First-principles data

RPBE gives Al1 Ti1 in P4/mmm (L10 structure, in tension along [100], other stresses relaxed) (remark: past the first instability in r2SCAN) a true tensile stress (at 15% tensile strain) of 15.5 GPa, a true tensile stress (at 17.5% tensile strain) of 16.2 GPa and a true tensile stress (at 18.8% tensile strain) of 16.0 GPa. r²SCAN gives O2 Si1 in P41212 (α-cristobalite structure, in tension along [001], other stresses relaxed) (remark: past the first instability in r2SCAN) a true tensile stress (at 30% tensile strain) of 28.2 GPa, a true tensile stress (at 32.5% tensile strain) of 32.3 GPa, a true tensile stress (at 35% tensile strain) of 36.5 GPa, a true tensile stress (at 37.5% tensile strain) of 40.7 GPa, a true tensile stress (at 40% tensile strain) of 44.9 GPa and a true tensile stress (at 42.5% tensile strain) of 49.1 GPa.